DFT results

Formula  Symmetry  Theory  Calculated smallest vertical gap minus fundamental gap at the TASK level [eV]
hexagonal InSiPS  P6₃mc  TASK  0.95
monoclinic ZrNbVWO₁₀  P2  TASK  0.06
rhombohedral Rb₄BeP₂  R3̄m  TASK  0.15
AgScSi2O6  C2/c  TASK  0.07
monoclinic InGa₂Al₁₀Sb₁₁As₂  C2  TASK  0.04
GaAl2As3  P63mc  TASK  0.00
InSn2SbO8  Immm  TASK  0.00
rhombohedral GaAl₂Si₂As₃  R3m  TASK  0.41
monoclinic HBO₂ (metaboric acid)  P2₁  TASK  0.02
cubic ZrPtGe  F4̄3m  TASK  1.00
trigonal InGa₂Se₄  P3̄m1  TASK  0.00
cubic AcN (actinium nitride)  Fm3̄m  TASK  0.00